First-principles data

| formula | symmetry | system | functional | remark | formation energy [eV] |
|---|---|---|---|---|---|
| Rh₃PtGa₂ | P2/m | neutral missing Pt atom (v_{Pt}), pure-element reservoirs, 24-atom supercell | r2SCAN meta-GGA | - | 1.7 |
| Ba₂MnReO₆ | I4/mmm | neutral missing Ba atom (v_{Ba}), pure-element reservoirs, 30-atom supercell | DFT (PBEsol) | doubtful | 4.6 |